| formula | symmetry | case | method | remark | result |
|---|---|---|---|---|---|
| TiTaRu2 | Cmmm, no. 65 | Nb_Ti center (site 2 of 2), sublattice concentration 1/6 | SCAN+rVV10 | doubtful: it includes the strain energy of another functional's geometry | substitution energy 1.5 eV |
| Hf2Ti2BiSb | I4mm, no. 107 | Ga_Sb center, sublattice concentration 1/5 | r2SCAN-L | doubtful: it includes the strain energy of another functional's geometry | substitution energy 0.0 eV |
| CaB4O7 | Pmn21 | Zn substituting for B (site 2 of 2), 1 in 16 | r2SCAN meta-GGA | - | net spin moment of the cell 1 μB; largest spin moment on one atom 0.245 μB |
| BaSn2Ge2 | I4/mmm, no. 139 | Ca_Ba center, sublattice concentration 1/5 | optB88-vdW | - | density of states within about 0.4 eV of the Fermi level 0.442 states/eV per atom |
| Mg3HgZn4Te8 | P3m1, no. 156 | - | r2SCAN meta-GGA | - | lattice constant a 4.444 Å; lattice constant c 29.36 Å |
| Zn3CdS4 | Pm | - | DFT (PBEsol) | - | volume 21 Å³ per atom |
| Mo6PtGa | Pm-3, no. 200 | V_Pt^0 center, simulation box of 32 atoms | revTPSS | - | density of states within about 0.4 eV of the Fermi level 0.762 states/eV per atom |
| Ag2AuSn | Cmcm, no. 63 | - | HSE06 hybrid DFT | - | volume 20 Å³ per atom |
| Nb2Cu3Al | P63/mmc | - | PET-OMat-S (machine-learned potential) | - | lowest optical phonon at the zone centre (negative if imaginary) 102.3 cm⁻¹ |
| ordered InSe0.25S0.75 | - | sheet | DFT (PBEsol) | - | formation energy -0.5 eV per atom |
| Ti5Cu3 | Im-3m, no. 229 | - | DFT-LDA | - | formation energy 0.0 eV per atom |
| Cs2Ba3Cu2Sb2S10 | P-1, no. 2 | P_S center (site 1 of 5), sublattice concentration 1/20 | HSE06 hybrid DFT | - | substitution energy 1.9 eV |